Compound; Symmetry; System; Method; Remark; Result
monoclinic HfO2; P21/c; Al on Hf's site next to interstitial Cu, charge +3, spin 1/2, about C1 symmetry, nucleus: Hf with 7 O at 2.02 to 2.21 Å, 2.18 Å from the atom with the most spin; DD-PBE0 on HSE06 geometries; -; net spin on the atom (in its Voronoi cell) -0.011 electrons
4H-SiC; -; gallium-sulfur pair (Ga_Si–S_C), 4H polytype, charge 0, spin 1/2, on the hexagonal site of C and the hexagonal site of Si, about C1 symmetry, nucleus: C with 4 Si at 1.84 to 1.89 Å, 1.84 Å from the atom with the most spin; PBEsol on HSE06 geometries; "may not be the lowest state of this charge; the cell is far too small for this state; sensitive to the k-mesh"; net spin on the atom (in its Voronoi cell) 0.016 electrons
Si; -; gold-gallium pair (Au_Si–Ga_Si), charge +1, spin 1/2, about Cs symmetry, nucleus: Si with 4 Si at 2.36 Å, 3.78 Å from the atom with the most spin; PBEsol on HSE06 geometries; -; net spin on the atom (in its Voronoi cell) 0.018 electrons
α-Al2O3; -; chlorine-yttrium pair (Cl_O–Y_Al), charge 0, spin 1/2, about C1 symmetry, nucleus: Y with 8 O at 2.09 to 3.07 Å and 1 Cl at 2.44 Å, part of the defect and with the most spin; DFT-HSE06; this charge is never the stable one; "net spin on the atom (in its Voronoi cell) 0.492 electrons; net s spin on the atom (in its PAW sphere) 0.010 electrons; net p spin on the atom (in its PAW sphere) 0.024 electrons; net d spin on the atom (in its PAW sphere) 0.539 electrons; net f spin on the atom (in its PAW sphere) 0.005 electrons"
HfZrO4; Pc; lanthanum-silicon pair (La_Zr–Si_Hf), polar orthorhombic phase, Hf and Zr in alternate (001) planes, charge 0, spin 1/2, about C1 symmetry, nucleus: Hf with 7 O at 1.99 to 2.25 Å, 1.99 Å from the atom with the most spin; DD-PBE0 on HSE06 geometries; a lower, rearranged state exists; net spin on the atom (in its Voronoi cell) -0.015 electrons
C; Fd-3m; Re on C's site, charge 0, spin 1/2, about D2d symmetry, nucleus: C with 4 C at 1.53 to 1.55 Å, 4.39 Å from the atom with the most spin, mean of 4 alike; r2SCAN on HSE06 geometries; -; net spin on the atom (in its Voronoi cell) 0.001 electrons
zinc-blende SiGe; F-43m; Hg on Si's site, an ordered alloy, charge 0, spin 1, about C3v symmetry, nucleus: Si with 4 Ge at 2.39 to 2.41 Å, 2.39 Å from the atom with the most spin, mean of 6 alike; r2SCAN on HSE06 geometries; the ground state is unsure; net spin on the atom (in its Voronoi cell) 0.033 electrons
GaAs; -; silicon-vacancy pair (Si_Ga–V_As), charge +1, spin 1/2, about Cs symmetry, nucleus: Ga with 4 As at 2.44 to 2.49 Å, 4.04 Å from the atom with the most spin; DFT-HSE06; this charge is never the stable one; "net spin on the atom (in its Voronoi cell) 0.025 electrons; net s spin on the atom (in its PAW sphere) 0.004 electrons; net p spin on the atom (in its PAW sphere) 0.017 electrons; net d spin on the atom (in its PAW sphere) 0.003 electrons"
hexagonal La2O3; P-3m1; Y on La's site next to Zr on La's site, charge 0, spin 1/2, about Cs symmetry, nucleus: La with 7 O at 2.34 to 2.77 Å, 6.46 Å from the atom with the most spin, mean of 2 alike; PBEsol on HSE06 geometries; this charge is never the stable one; net spin on the atom (in its Voronoi cell) 0.006 electrons